First-principles data

Crystal & Space group & Case & Theory & Cell volume per atom [Å3/atom] \\
\hline
SbBP$_{2}$ & No. 160 & - & PET-OMat-S (machine-learned potential) & 20 \\
C15b MgCu$_{4}$Sn & - & +0.75% strain applied along the [110] axis & PBE & 15 \\